Computed values

crystal; space group; system; functional; remark; result
CoI2O6; P21; (1 0 0) surface, film 10.8 angstroms in thickness; HSE12; -; magnetic moment per atom 0.33 μB per atom
Zr2InAl; I-4m2; -; PET-OMat-S (machine-learned potential); -; enthalpy of formation -0.33 eV per atom
MnCo3; R-3m; -; DFT (PBEsol); doubtful; "DOS near E_F (about ±0.4 eV) 1.433 states/eV per atom; electron spin polarization in an energy window around E_F 36.68 %; Hill shear modulus 142.9 GPa; E_VRH 351.6 GPa; C11 431.1 GPa; C12 128.0 GPa"
AgSbF4; P4/mmm; -; HSE06 hybrid DFT; -; calculated band gap E_g 3.09 eV
Hf3VSe6Te2; Pm; isolated sheet, 2 layers thick; rVV10; -; cleavage energy 0.42 J/m²
Sc2AsO; R-3m; Cl dopant on an O site, Cl doping level: 25%; r2SCAN-L; -; DOS near E_F (about ±0.4 eV) 0.411 states/eV per atom
Pb2SSe; P4/nmm; neutral Se vacancy, 32-atom cell; RS-DDH; -; calculated HOMO-LUMO energy gap ΔE_HL 0.000 eV
ordered Mg0.5Zn0.5La2; P4/mmm; -; DFT (PBEsol); -; DOS near E_F (about ±0.4 eV) 1.193 states/eV per atom
Rh3Co13; P-6m2; Cu substituting for Rh (site 1 of 2), 1 in 9; DFT (PBEsol); -; ΔE_sub 0.21 eV
ScPS4; -; neutral S-site vacancy (site 4 of 4) in a sheet, supercell of 36 atoms; HSE06 hybrid DFT; -; "geometric thickness (center to center of the outermost atoms) 5.014 Å; mean radial displacement of the defect's first coordination shell (positive outward) -0.352 Å; maximum atomic displacement in the host lattice 0.536 Å"
Mn7FeAl8 intermetallic; I4/mmm; closely spaced dopants; HSE06 hybrid DFT; doubtful: it includes the strain energy of another functional's geometry; energy change ΔE on forming the pair from isolated defects -0.196 eV
cesium manganese selenide (Cs2MnSe2); Ibam; P dopant on a Se site, site fraction 1/12; HSE06 hybrid DFT; not the ground state; "calculated widest band gap in the vicinity of the Fermi level 1.203 eV; calculated HOMO-LUMO energy gap ΔE_HL 1.047 eV; total spin moment per cell 29 μB; maximum spin magnetic moment on a single atom 4.471 μB"
lanthanum scandium phosphide (LaScP2); -; (11-20)-oriented film, film thickness ~12 Å, plane indexed on the ordered lattice; r2SCAN meta-GGA; -; work function Φ 3.64 eV
Zn7S4Te3; R3m; -; DFT (PBEsol); doubtful: it relaxed to a cell whose proportions differ from the given one's by over 8%; calculated HOMO-LUMO energy gap ΔE_HL 0.146 eV
lithium manganese iridium oxide (LiMnIrO6); P312; (11-20) surface, film 5.0 angstroms in thickness; HSE06 hybrid DFT; -; maximum spin magnetic moment on a single atom 1.714 μB
cadmium mercury oxide (Cd2HgO3); R-3m; (10-10) surface, film 3.9 angstroms in thickness; HLE17; -; calculated band gap E_g 0.00 eV